First-principles data

HSE06-D3(BJ)//r2SCAN+rVV10 with a CCSD(T) cluster correction gives the etch step (*Si)SiF3 → *SiF + SiF2(g) (SiF2 leaving; once the site has reacted with 2 HF) on Si(110), with one H on each top Si atom (1.25 nm² cell) (remark: r2SCAN+rVV10 missed its lab check on barriers; a lower path may exist; may include the relief of strain in an etched pit) a reverse barrier from the adsorbed products of 1.35 eV.

RPBE//rev-vdW-DF2 gives the reaction RuCl2(CO)3* → RuCl(CO)3* + Cl* on Al-terminated RuAl(100) precovered with 14.9 Al per nm² (1.07 nm² cell) (remark: the layer is metastable; a lower path, on which other bonds change too, may exist) a transition-state energy relative to the gas-phase reactant of -1.22 eV.

r2SCAN+rVV10 predicts that the reaction Al(HCOO)3* → Al vacancy + Al(HCOO)3(g) at a top Al atom (originally bonded to 5 F) on α-AlF3(11-20) (lateral cell area of 1.39 nm²) (remark: not checked against measurements; a state may be metastable) has an E_des(etch product) of 6.23 eV.

RPBE predicts that W interface diffusion at the Rh(111) ∥ TaN(0001) CSL interface (WC-type TaN, Ta termination) (near-coincidence 16:13 cell, rotated through 13.9°, TaN layer under 1.5% and 1.5% in-plane strain) (remark: the same calculation in r2SCAN missed its lab check; an idealized interface; metastable, as the host can rebuild around the defect) has an E_seg relative to the most stable bulk Rh site (negative = bound) of 0.19 eV.

r2SCAN with HSE06 band edges gives interstitial Ni in GaAl3P4 (P-43m) (an ordered alloy) (remark: a lower state may be missing; less sure for a partly filled d or f shell; a charge may not be stable) a trap level Et − Ev (2+/+) of 0.11 eV and a trap depth Ec − Et (2+/+) of 2.19 eV.

rev-vdW-DF2 gives the reaction Ir(EtCp)(chd)* → Ir(chd)* + (EtCp)* on Ir(211) precovered with 7.7 O per nm² (1.82 nm² cell, chd: 1,3-cyclohexadiene) (remark: the barrier may be too high, as the path starts above the reactants' lowest state) a breaking Ir-C bond distance at the TS of 2.69 Å, a TS imaginary mode frequency with a frozen slab (absolute value) of 267 cm⁻¹, a transition-state net Bader charge of the adsorbate of 0.29 e and a ZPE correction to the forward barrier of -0.01 eV.

rev-vdW-DF2 gives an ordered monolayer of the thiol C18H38S (R-SH → RS* + ½ H2, R = octadecyl) on clean Al(111) (Γ = 4.84 molecules nm⁻², 1/cell) a number of gauche defects in the tails of 0 per cell, a mean count of surface attachment bonds of 2 per molecule and a mean S_ads–Al_surf bond length of 2.45 Å.

G0W0@ωB97X-D3(BJ)//ωB97X-D3(BJ) gives gaseous Pt(CO)3(NMe3) (name: tricarbonyl(trimethylamine)platinum) (remark: not checked against measurements) an electron binding energy of occupied level 1, numbered downward from the highest with degenerate levels taken together of 7.9 eV, an electron binding energy of occupied level 2, numbered downward from the highest with degenerate levels taken together of 8.5 eV, an electron binding energy of occupied level 3, numbered downward from the highest with degenerate levels taken together of 10.1 eV, an electron binding energy of occupied level 4, numbered downward from the highest with degenerate levels taken together of 10.8 eV, an electron binding energy of occupied level 5, numbered downward from the highest with degenerate levels taken together of 13.5 eV and an electron binding energy of occupied level 6, numbered downward from the highest with degenerate levels taken together of 13.9 eV.